Within G0W0@ωB97X-D3(BJ)//ωB97X-D3(BJ), gaseous Mo(cod)(CO) (name: carbonyl(1,5-cyclooctadiene)molybdenum) (remark: not checked against measurements) is found to have a binding energy of occupied level 1 (counted from the highest, with levels of like energy grouped) of 6.2 eV, a binding energy of occupied level 2 (counted from the highest, with levels of like energy grouped) of 7.3 eV, a binding energy of occupied level 3 (counted from the highest, with levels of like energy grouped) of 7.7 eV, a binding energy of occupied level 4 (counted from the highest, with levels of like energy grouped) of 9.3 eV, a binding energy of occupied level 5 (counted from the highest, with levels of like energy grouped) of 9.5 eV and a binding energy of occupied level 6 (counted from the highest, with levels of like energy grouped) of 11.3 eV. Within G0W0@ωB97X-D3(BJ)//ωB97X-D3(BJ), gaseous Ir(CO)3(NO) (name: tricarbonyl(nitrosyl)iridium) (remark: not checked against measurements) is found to have a binding energy of occupied level 1 (counted from the highest, with levels of like energy grouped) of 8.8 eV, a binding energy of occupied level 2 (counted from the highest, with levels of like energy grouped) of 9.6 eV, a binding energy of occupied level 3 (counted from the highest, with levels of like energy grouped) of 11.0 eV, a binding energy of occupied level 4 (counted from the highest, with levels of like energy grouped) of 16.3 eV, a binding energy of occupied level 5 (counted from the highest, with levels of like energy grouped) of 16.8 eV and a binding energy of occupied level 6 (counted from the highest, with levels of like energy grouped) of 17.9 eV. Within G0W0@ωB97X-D3(BJ)//ωB97X-D3(BJ), gaseous Cu(OH) (name: hydroxocopper) (remark: not checked against measurements) is found to have a binding energy of occupied level 1 (counted from the highest, with levels of like energy grouped) of 9.3 eV, a binding energy of occupied level 2 (counted from the highest, with levels of like energy grouped) of 9.3 eV, a binding energy of occupied level 3 (counted from the highest, with levels of like energy grouped) of 10.4 eV, a binding energy of occupied level 4 (counted from the highest, with levels of like energy grouped) of 10.8 eV, a binding energy of occupied level 5 (counted from the highest, with levels of like energy grouped) of 11.5 eV and a binding energy of occupied level 6 (counted from the highest, with levels of like energy grouped) of 11.6 eV. gaseous RuCp2 (name: bis(cyclopentadienyl)ruthenium) was studied in G0W0@ωB97X-D3(BJ)//ωB97X-D3(BJ) (remark: not checked against measurements), where its binding energy of occupied level 1 (counted from the highest, with levels of like energy grouped) equals 7.4 eV, its binding energy of occupied level 2 (counted from the highest, with levels of like energy grouped) equals 8.6 eV, its binding energy of occupied level 3 (counted from the highest, with levels of like energy grouped) equals 10.1 eV, its binding energy of occupied level 4 (counted from the highest, with levels of like energy grouped) equals 12.1 eV, its binding energy of occupied level 5 (counted from the highest, with levels of like energy grouped) equals 13.0 eV and its binding energy of occupied level 6 (counted from the highest, with levels of like energy grouped) equals 13.4 eV. Within G0W0@ωB97X-D3(BJ)//ωB97X-D3(BJ), gaseous SiBr(OMe)3 (name: bromotrimethoxysilane) is found to have a binding energy of occupied level 1 (counted from the highest, with levels of like energy grouped) of 10.7 eV, a binding energy of occupied level 2 (counted from the highest, with levels of like energy grouped) of 11.3 eV, a binding energy of occupied level 3 (counted from the highest, with levels of like energy grouped) of 11.6 eV, a binding energy of occupied level 4 (counted from the highest, with levels of like energy grouped) of 12.0 eV, a binding energy of occupied level 5 (counted from the highest, with levels of like energy grouped) of 12.3 eV and a binding energy of occupied level 6 (counted from the highest, with levels of like energy grouped) of 13.9 eV. gaseous SiF2(NHMe) (name: difluoro(methylamido)silicon) was studied in G0W0@ωB97X-D3(BJ)//ωB97X-D3(BJ) (remark: not checked against measurements), where its binding energy of occupied level 1 (counted from the highest, with levels of like energy grouped) equals 8.8 eV, its binding energy of occupied level 2 (counted from the highest, with levels of like energy grouped) equals 10.3 eV, its binding energy of occupied level 3 (counted from the highest, with levels of like energy grouped) equals 11.0 eV, its binding energy of occupied level 4 (counted from the highest, with levels of like energy grouped) equals 13.9 eV, its binding energy of occupied level 5 (counted from the highest, with levels of like energy grouped) equals 15.2 eV and its binding energy of occupied level 6 (counted from the highest, with levels of like energy grouped) equals 15.3 eV. Within G0W0@ωB97X-D3(BJ)//ωB97X-D3(BJ), gaseous AlBr3(NHMe2) (name: tribromo(dimethylamine)aluminium) is found to have a binding energy of occupied level 1 (counted from the highest, with levels of like energy grouped) of 10.1 eV. gaseous BMe3(thf) (name: trimethyl(tetrahydrofuran)boron) was studied in G0W0@ωB97X-D3(BJ)//ωB97X-D3(BJ), where its binding energy of occupied level 1 (counted from the highest, with levels of like energy grouped) equals 9.8 eV, its binding energy of occupied level 2 (counted from the highest, with levels of like energy grouped) equals 10.0 eV, its binding energy of occupied level 3 (counted from the highest, with levels of like energy grouped) equals 11.1 eV, its binding energy of occupied level 4 (counted from the highest, with levels of like energy grouped) equals 12.1 eV, its binding energy of occupied level 5 (counted from the highest, with levels of like energy grouped) equals 12.4 eV and its binding energy of occupied level 6 (counted from the highest, with levels of like energy grouped) equals 12.7 eV.